Formula  Symmetry  System  Method  Remark  Result
Pb2SnTiO6 (lead tin titanium oxide)  P4mm, #99  initial space group Cm  GW (G0W0 from PBE)  -  calculated smallest direct gap 3.678 eV
GeSi5N8  Pm  -1% biaxial strain in the (001) plane  HSE06@PBE  -  calculated band gap 5.7 eV
TaNb3V2C6 (tantalum niobium vanadium carbide)  C2/m, #12  uniaxially strained by -0.8% along [010]  PET-MAD-S 1.6 (machine-learned potential)  -  volume 11 Å³/atom
Hf2PtNiGe2 (hafnium platinum nickel germanide)  P-4m2, #115  (001) biaxial strain, ε = +1%  PET-MAD-S 1.6 (machine-learned potential)  without LO-TO splitting  top optical phonon 236 cm-1